Simulation summary

Li diffusion in bulk fcc Rh; RPBE (remark: the same calculation in r2SCAN missed its lab check); E_a (diffusion, incl. any defect formation): 3.23 eV
Ru diffusion in fcc Ir (bulk); PBEsol (remark: the same calculation in r2SCAN missed its lab check; not relaxed in its magnetic state); E_a (diffusion, incl. any defect formation): 4.90 eV